First-principles data

CuAlI2Br2 [C2, #5] was studied in r²SCAN+rVV10, where its CBM effective mass equals 0.38 m0.
Within r2SCAN, TlCuAlF6 [C2, #5] is found to have a CBM effective mass of 22.00 m0.
Within r2SCAN, Cs2HgZn2H6 [P-1, #2] is found to have a CBM effective mass of 0.69 m0.
Cs2KSb2Cl9 [P-3m1] was studied in r²SCAN+rVV10, where its CBM effective mass equals 0.77 m0.
FrMnGaF6 [Imma, #74] was studied in r²SCAN+U, where its CBM effective mass equals 0.47 m0.
K3TmF6 [P21/c] was studied in r2SCAN, where its CBM effective mass equals 0.58 m0.
Within r²SCAN+rVV10, BaAs [P-62m, #189] is found to have a CBM effective mass of 0.30 m0.
Li(NH3)2NH2 [C2221, #20] was studied in r²SCAN+rVV10, where its CBM effective mass equals 0.49 m0.